HSE06 predicts that rhombohedral OsCrSr2O6 (space group R-3, No. 148) has a calculated least direct gap of 3.00 eV and a density of 7.21 g/cm³. r2SCAN gives orthorhombic CdPd2Sr2 (space group Immm, No. 71) a volume of 25.5 Å³ per atom.